DFT results

We ran r2SCAN meta-GGA on tetragonal Sc4TiN4 in I4/m, no. 87 and found that its theoretical density is 4.26 g/cm^3, its decomposition energy (negative if stable) is 69 meV atom⁻¹, its E_coh is 6.32 eV per atom and its DOS at the Fermi level is 0.34 per eV per atom.

When Sr4ON2 in C2/m is calculated with r2SCAN meta-GGA, the theoretical density is 4.27 g/cm^3, the decomposition energy (negative if stable) is 68 meV atom⁻¹ and the E_coh is 4.07 eV per atom.